Simulation summary

crystal & space group & system & theory & result & experiment \\
\hline
Fe & I4/mmm & biaxial ε$_∥$ = -2.4%, (110) plane & r²SCAN & density of states within about 0.4 eV of the Fermi level 1.079 states/eV per atom; largest spin moment on one atom 2.474 μB & unstrained Fe (γ (fcc)): ordered moment = 0.7 μB (for Fe, precipitates in fcc copper, 1.5-4.6 K, neutron diffraction) \\
luzonite-type In$_{0.75}$Ga$_{0.25}$As & P$\bar{4}$3m & - & GGA-PBEsol & volume 26.8 Å³/atom & - \\